trigonal Al₂InP₂Sb (P3m1), +3.6% biaxial strain in (0001), no Poisson relaxation by DFT (r2SCAN) -> energy relative to the unstrained structure 28.75 meV atom⁻¹, mean in-plane stress (negative in compression) 4.807 GPa
monoclinic TiHfZnMgN₄ (P2/m), +1.2% equibiaxial strain in (001) by DFT (r2SCAN) -> energy relative to the unstrained structure 4.398 meV atom⁻¹, mean in-plane stress (negative in compression) 5.487 GPa
InAlN2 (R3m), -1.6% biaxial strain in the (10-10) plane by PET-OMat-S (machine-learned potential) -> energy relative to the unstrained structure 6.629 meV atom⁻¹, mean in-plane stress (negative in compression) -5.062 GPa
MgZn3Se2Te2 (P3m1), -2.4% biaxial strain in the (0001) plane by DFT (r2SCAN) -> energy relative to the unstrained structure 10.07 meV atom⁻¹, mean in-plane stress (negative in compression) -2.610 GPa